Simulation summary

- Mo1 O6 Pb2 Zn1 (No. 8): r2SCAN+rVV10 formation energy -1.74 eV/atom
- Ge2 Na1 Sn3 (No. 113): DFT-r2SCAN formation energy -0.05 eV/atom
- Cr1 Ni4 V1 (No. 47): DFT-r2SCAN formation energy -0.11 eV/atom
- Cl6 Re1 V1 (No. 162): r2SCAN+U+rVV10 formation energy -1.14 eV/atom
- Ag3 F5 K1 Na1 (No. 160): r2SCAN+U formation energy -1.85 eV/atom
- K1 Lu1 P2 S6 (No. 4): DFT-r2SCAN formation energy -1.09 eV/atom
- Be7 Cr4 Fe1 (No. 164): DFT-r2SCAN formation energy -0.12 eV/atom
- Na1 Nb4 O10 (No. 65): DFT-r2SCAN formation energy -2.78 eV/atom
- Mo1 Ru2 Zn1 (No. 225): DFT-r2SCAN formation energy -0.11 eV/atom
- Al2 C3 N6 (No. 12): DFT-r2SCAN formation energy -0.51 eV/atom
- F1 In1 Se1 (No. 156): r2SCAN+rVV10 formation energy -1.41 eV/atom
- Au7 Na11 Pd2 (No. 12): DFT-r2SCAN formation energy -0.28 eV/atom